First-principles data

WSe2 in P-6m2, no. 187, Ta at the W position (site 1 of 3), sublattice concentration 1/12 by HSE (remark: doubtful) => net spin magnetisation per cell 0.500 μB, maximum spin magnetic moment on a single atom 0.130 μB